First-principles data

RPBE gives LiNbO3 in #12 (remark: doubtful: it includes the strain energy of another functional's geometry) an energy relative to the R-3c phase of -4.22 meV atom⁻¹.